DFT (r2SCAN) run on tetragonal Ca3SnTe4 [I-42m, #121] finished: electron effective mass = 0.72 m_e
DFT (PBEsol) run on monoclinic Cs2CaCd2S4 [C2/m, #12] finished: electron effective mass = 0.27 m_e